Crystal  Symmetry  System  Theory  Remark  Result
Ni2AuF6  P21/c, monoclinic  -  r²SCAN+U  -  average volume per atom 12.5 A^3/atom
MgPd5P4  P21/c, monoclinic  -  r²SCAN+rVV10  -  magnetization M 0.00 μ_B/atom
K2Ge2Te3  P213, cubic  -  r²SCAN+rVV10  -  ρ_calc 4.20 g cm⁻³; formation energy with respect to competing phases 98 meV atom⁻¹; cohesive energy of the solid 3.04 eV per atom
Y3Rh2Ge  Cmcm  -  DFT-r2SCAN  -  formation energy from the elements -0.88 eV per atom
NiCu2GeP4  P21, monoclinic  -  r²SCAN+rVV10  -  formation energy from the elements -0.20 eV per atom
NiMo2O7  Pbcn  -  r²SCAN+U+rVV10  the magnetic order is undecided  magnetization M 0.20 μ_B/atom
HfTaN3  Pba2, orthorhombic  -  DFT-r2SCAN  -  formation energy from the elements -1.58 eV per atom
BiRuO3(OH)2  Cc, monoclinic  -  DFT-r2SCAN  -  formation energy with respect to competing phases 63 meV atom⁻¹
Zr5C4Sb  R-3m, rhombohedral  -  DFT-r2SCAN  -  magnetization M 0.00 μ_B/atom
HfO  P-62m  no spin  DFT-r2SCAN  -  average volume per atom 12.4 A^3/atom
Ba2La4Al3Ti2WO18  P-3, trigonal  -  DFT-HSE06  -  formation energy from the elements -3.19 eV per atom
CoGa2S4  P-3m1  -  r²SCAN+rVV10  -  theoretical minimum direct energy gap 0.56 eV
Ba2NiAlN3  Pbca, orthorhombic  -  DFT-r2SCAN  -  average volume per atom 18.3 A^3/atom
MnAlZrO5  P-1, triclinic  -  r²SCAN+U  -  theoretical minimum direct energy gap 1.31 eV
Y4O5  I212121  -  r²SCAN+rVV10  -  ρ_calc 4.85 g cm⁻³; formation energy with respect to competing phases 56 meV atom⁻¹; cohesive energy of the solid 7.09 eV per atom
sarcopside-type Ni3(PO4)2  P21/c, monoclinic  -  r²SCAN+U  -  ρ_calc 4.38 g cm⁻³; formation energy with respect to competing phases -31 meV atom⁻¹
Cu4Si3  Amm2, orthorhombic  -  DFT-r2SCAN  -  magnetization M 0.00 μ_B/atom
CoSnO3  P63mc, hexagonal  -  r²SCAN+U  the magnetic order is undecided  magnetization M 0.00 μ_B/atom
Mn2MoSi  Fm-3m, cubic  -  DFT-r2SCAN  -  ρ_calc 8.21 g cm⁻³; formation energy with respect to competing phases 176 meV atom⁻¹; cohesive energy of the solid 4.31 eV per atom; total density of states (TDOS) at E_F 0.40 per eV per atom
CsAuCd2  R3m  -  DFT-r2SCAN  -  ρ_calc 6.66 g cm⁻³; formation energy with respect to competing phases -7 meV atom⁻¹; cohesive energy of the solid 1.79 eV per atom; total density of states (TDOS) at E_F 0.40 per eV per atom
VPd5Se  P4/mmm, tetragonal  double counting: fixed, bands: pbesol, kelvin: 600  PBEsol+DMFT at 600 K with a fixed double counting  -  smaller of the magnetic-ion shares of the valence and conduction band edge states in DMFT, taken as 0 when no gap exists or a wide band sets it 0.00 %
Rb4KBaMg8Ga8(NO)F48·2H2O  P1, triclinic  -  DFT-r2SCAN  -  formation energy from the elements -3.05 eV per atom
Cd8O7Te  Fm-3m, cubic  (100) surface  DFT-r2SCAN  -  γ_surf 0.13 J/m2
ZnZrO3  P63mc, hexagonal  -  DFT-r2SCAN  -  formation energy from the elements -2.76 eV per atom
AlTiTaN4  Pmc21, orthorhombic  -  DFT-r2SCAN  -  ρ_calc 7.62 g cm⁻³; formation energy with respect to competing phases 199 meV atom⁻¹; cohesive energy of the solid 6.38 eV per atom; total density of states (TDOS) at E_F 0.01 per eV per atom
ordered InTe0.5S2.5  P3m1, trigonal  -  r²SCAN+rVV10  -  ρ_calc 4.41 g cm⁻³; formation energy with respect to competing phases 55 meV atom⁻¹; cohesive energy of the solid 3.33 eV per atom
NiCr2GeO6  Pnma, orthorhombic  -  r²SCAN+U  -  ρ_calc 5.22 g cm⁻³; formation energy with respect to competing phases 108 meV atom⁻¹
MgHgTe2  I-42d  light: sun, lifetime: 1, gap: HSE06, bands: semilocal  AMSET (on r²SCAN's bands)  -  μ_n in the cell 231.5 cm² V⁻¹ s⁻¹; hole mobility μ_p in the solar cell 22.4 cm² V⁻¹ s⁻¹
KPd6TiS8  Pm-3, cubic  -  DFT-r2SCAN  -  average volume per atom 18.2 A^3/atom
Sr3Al3N5  P-1, triclinic  -  DFT-HSE06  -  theoretical minimum direct energy gap 3.58 eV; ρ_calc 4.29 g cm⁻³; formation energy with respect to competing phases -3 meV atom⁻¹
Mo2MnB2  P4/mbm  -  DFT-r2SCAN  -  bulk modulus B 277 GPa
CsFeMoO5  P21  -  DFT-HSE06  -  maximum atomic magnetic moment μ_max 3.69 μ_B; magnetic polarization J 0.00 T; energy gain of the FM state over the most stable alternative spin configuration -236 meV per magnetic atom